Crystal & Space group & Case & Functional & Remark & Result & experiment \\
\hline
Cd$_4$HgTe$_5$ & I$\bar{4}$m2, No. 119 & - & DFT (r2SCAN) & - & volume 35.3 Å³ per atom & - \\
Cr8Ru & I4/mmm & - & DFT (PBEsol) & - & bulk modulus 287 GPa & - \\
BaAg$_2$Sb$_2$ & P4/nmm, No. 129 & (1 1 0) surface plane, 4.8 Å thick film & MS0 & - & work function 3.84 eV & - \\
In$_4$Bi$_2$SeS & F222, No. 22 & - & HISS & - & volume 26.8 Å³ per atom & - \\
BaMoO$_4$ & P2$_1$/m, No. 11 & (0 0 1) surface plane, 14.9 Å thick film & HISS+SOC & - & calculated smallest direct gap 6.431 eV & bulk BaMoO4 (scheelite, I41/a): optical gap = 4.5 eV (powder, ball-milled 5 h at 500 rpm, crystallite size 24 nm, UV-Vis absorption) \\
Sc$_2$ZrZn & P4/mmm, No. 123 & - & TM & - & density of states within about 0.4 eV of the Fermi level 1.034 states/eV per atom & - \\
Si$_2$GeSn & Fmm2, No. 42 & - & DFT (LDA) & doubtful: it includes the strain energy of another functional's geometry & formation energy 0.18 eV per atom & - \\
Ca$_2$Ni$_2$Ga$_3$ & C2/m, No. 12 & - & DFT (PBEsol) & - & volume 17.8 Å³ per atom & - \\
InSbSSe$_2$ & - & two-dimensional crystal & HSE12 & - & calculated widest gap near the Fermi level 1.564 eV; calculated gap between filled and empty levels 1.564 eV & - \\
InAlSe$_2$ & Cc, No. 9 & substitutional arsenic on the selenium site ($\mathrm{As_{Se}}$) (site 2 of 2), substituted fraction x = 1/16 & hybrid DFT (HSE06) & doubtful: it includes the strain energy of another functional's geometry & substitution energy 1.88 eV & - \\
MgCd$_4$Se$_5$ & I$\bar{4}$, No. 82 & (1 0 0) surface plane, 19.1 Å thick film & hybrid DFT (HSE06) & - & ionization potential 6.14 eV & - \\
Hf$_3$Zr$_3$VBi$_2$ & P31m, No. 157 & neutral zirconium-on-bismuth antisite defect ($\mathrm{Zr_{Bi}}$), supercell size: 27 atoms & DFT (r2SCAN) & doubtful: the average over energy may be far from the value at the Fermi level itself, and can even change the other way & density of states within about 0.4 eV of the Fermi level 0.855 states/eV per atom & - \\
BaSr4Ca8 & C2/m & (110) surface, 5.2 Å film & hybrid DFT (HSE06) & - & work function 2.59 eV & - \\
Ir$_3$Si & I4/mcm, No. 140 & substitutional scandium on the iridium site ($\mathrm{Sc_{Ir}}$) (13-fold site), substituted fraction x = 1/24 & DFT (PBEsol) & - & density of states within about 0.4 eV of the Fermi level 0.587 states/eV per atom & - \\
Mn3Co4Pt & P-4m2 & Ir substituting for Co (site 2 of 3), 1 in 16 & PBEsol+DMFT & - & largest lasting moment of a d shell in the paramagnet 2.995 μB; largest instantaneous moment of a d shell 3.312 μB & - \\
SrRuSi3 & I4mm & (100) surface, 6.3 Å film & HSEsol & - & calculated band gap 0.00 eV & - \\
Ba2SiGeN4 & I-4 & - & r²SCAN50 & - & median energy of the optical transitions 11.30 eV & - \\
Ba$_2$CaSeO$_6$ & Fm$\bar{3}$m, No. 225 & - & hybrid DFT (HSE06) & - & formation energy -2.20 eV per atom & - \\
InGa$_2$As$_2$Sb & Imm2, No. 44 & (1 0 0) surface plane, 4.2 Å thick film & HSE03 & - & electron affinity 3.55 eV & - \\
GeC & P6$_3$/mmc, No. 194 & neutral interstitial hydrogen ($\mathrm{H_{i}}$), supercell size: 36 atoms & hybrid DFT (HSE06) & - & calculated widest gap near the Fermi level 0.846 eV; calculated gap between filled and empty levels 0.000 eV & - \\
Hf$_4$NiGe$_4$ & C2/m, No. 12 & substitutional zirconium on the hafnium site ($\mathrm{Zr_{Hf}}$) (14-fold site), substituted fraction x = 1/12 & r²SCAN+rVV10+SOC & doubtful: it includes the strain energy of another functional's geometry & substitution energy -0.30 eV & - \\
NbV2C & Cmcm & (010) surface, 4.4 Å film & vdW-DF3-opt1 & - & calculated band gap 0.00 eV & - \\
Mg4AgGa5 & P4/mmm & - & DFT (r2SCAN) & - & volume 18.0 Å³ per atom & - \\
beta-MgMoO4 & C2/m & Zr substituting for Mo (site 1 of 2), 1 in 4 & PBEsol+SOC & - & net spin moment of the cell 2 μB; largest spin moment on one atom 0.601 μB; largest orbital moment on one atom, in size 0.007 μB & - \\
Ca$_3$CrN$_3$ & Cmcm, No. 63 & (0 0 1) surface plane, 5.0 Å thick film & DFT (PBEsol) & - & ionization potential 2.96 eV & - \\
Mg$_2$VI$_6$ & C2/m, No. 12 & - & rVV10 & without LO-TO splitting & highest zone-center phonon frequency 237 cm⁻¹ & - \\
Ba$_4$SiGe & R$\bar{3}$m, No. 166 & - & DFT (LDA) & doubtful: it includes the strain energy of another functional's geometry & formation energy -0.36 eV per atom & - \\
Pd$_4$GaAl$_3$ & R3, No. 146 & - & DFT (PBEsol) & - & density of states within about 0.4 eV of the Fermi level 0.271 states/eV per atom & - \\
orthorhombic NiGe & Pnma, No. 62 & (1 1 0) surface plane, 7.2 Å thick film & DFT (PBEsol) & - & mean distance to the nearest neighbour 2.286 Å; distance between the film's outermost nuclei 6.432 Å; shortest distance between two atoms 2.245 Å & - \\
Mg$_2$SnSiAs$_4$ & I$\bar{4}$, No. 82 & (1 0 0) surface plane, 9.0 Å thick film & DFT (r2SCAN) & - & electron affinity 3.73 eV & - \\
CaMg$_8$Y$_3$ & P3m1, No. 156 & neutral yttrium vacancy defect ($\mathrm{Vac_{Y}}$) (next to 3 Ca, 12 Mg and 1 Y), supercell size: 36 atoms & hybrid DFT (HSE06) & - & density of states within about 0.4 eV of the Fermi level 0.714 states/eV per atom & - \\
Sc$_2$Zr$_3$N$_4$ & P$\bar{3}$m1, No. 164 & substitutional titanium on the scandium site ($\mathrm{Ti_{Sc}}$), substituted fraction x = 1/8 & DFT (r2SCAN) & doubtful & net spin moment of the cell 1.584 μB & - \\